- FeRuCu2O8 (space group I-4), on the lattice of FeRuAg2O8: PBEsol magnetization M 0.10 Bohr magnetons per atom
- CoPdSn (space group P4/nmm): LDA magnetization M 0.28 Bohr magnetons per atom
- Co2FePd3 (space group Pmm2), -1.5% uniaxial strain along [001]: AM05 magnetization M 1.24 Bohr magnetons per atom
- Fe6Ge4NbSi2 (space group P6/mmm): r2SCAN magnetization M 0.00 Bohr magnetons per atom
- O7Ru2Sr3 (space group I4/mmm), -2.4% biaxial strain in the (001) plane: PBEsol magnetization M 0.11 Bohr magnetons per atom
- Cr3Ge (space group Fm-3m), +1% biaxial strain in the (111) plane: LDA (VWN) magnetization M 0.22 Bohr magnetons per atom
- Al2Ir3Mn (space group P-3m1), spins up-down-up-down: r2SCAN magnetization M 0.00 Bohr magnetons per atom
- Ni2O6SnZr (space group R3), spins ferromagnetic: PBEsol magnetization M 0.40 Bohr magnetons per atom
- Ni5Pd (space group P-62m), on the lattice of MnNi5: PBEsol+SOC magnetization M 0.58 Bohr magnetons per atom
- Co3Pd5 (space group P4/mmm), -1.5% biaxial strain in the (001) plane: r2SCAN magnetization M 0.97 Bohr magnetons per atom
- Mn7Ru (space group Im-3m): PBEsol+SOC magnetization M 1.08 Bohr magnetons per atom
- TiNbO4 (space group I-4m2): PBEsol magnetization M 0.09 Bohr magnetons per atom
- CuFe7 (space group Fm-3m): OFR2 magnetization M 2.27 Bohr magnetons per atom
- Fe5Pt3 (space group I-4m2): r2SCAN magnetization M 1.97 Bohr magnetons per atom
- MnPt2Zr (space group P4/mmm): LDA (VWN) magnetization M 0.71 Bohr magnetons per atom
- FeO6ZnZr2 (space group R3): HSE06 magnetization M 0.40 Bohr magnetons per atom
- InMnRh2 (space group P4/mmm), +2% biaxial strain in the (001) plane: rMS-RPBEl magnetization M 1.15 Bohr magnetons per atom
- Fe7Ni2Pd2Re3 (space group P4mm): r2SCAN (remark: doubtful) magnetization M 1.36 Bohr magnetons per atom
- CdCo3V4O12 (space group Im-3): BEEF-vdW magnetization M 0.42 Bohr magnetons per atom
- IrMoO6Ru (space group P3m1), -1.2% biaxial strain in the (0001) plane: LDA magnetization M 0.19 Bohr magnetons per atom
- BaO6ScTi2 (space group P4/mmm): r2SCAN magnetization M 0.05 Bohr magnetons per atom
- Fe13Ga3 (space group Amm2), at 10 GPa: TASK magnetization M 2.15 Bohr magnetons per atom
- CaMn2Te4Tl2 (space group C2/m): r2SCAN magnetization M 0.00 Bohr magnetons per atom
- Cs2NaSmCl6 (space group Fm-3m): PBEsol magnetization M 0.50 Bohr magnetons per atom